Compound & Symmetry & System & Functional & Result \\
\hline
Na1 O3 Sb1 & #63 & - & r2SCAN & bulk modulus K 100 GPa \\
GePN3 & Cc & temperature: 300, mass of: Ge, mass: 28.0 & Boltzmann equation in r2SCAN, with Ge's mass set to 28 & relative coherence contribution to the lattice thermal conductivity at 300 K (BTE, r2SCAN, one element's mass changed) 0.23 %; 4-phonon to total scattering rate ratio τ_4ph⁻¹/τ_tot⁻¹ for heat-carrying modes with one element's mass rescaled (phonon BTE, r2SCAN, 300 K) 5.9 %; mean free path Λ_50 at which the normalized cumulative κ_lat reaches 0.5 (r²SCAN BTE, one element's mass modified, T = 300 K) 279.3 nm; a-axis lattice thermal conductivity κ_lat at 300 K with mass substitution on one element (r2SCAN, phonon BTE) 52.92 W/m·K; b-direction κ_ph at 300 K from the Peierls–Boltzmann equation at the r²SCAN level, with one element assigned a different atomic mass 64.06 W/m·K; r²SCAN Boltzmann transport lattice thermal conductivity κ_lat along c at 300 K with an artificial mass for one element 73.03 W/m·K \\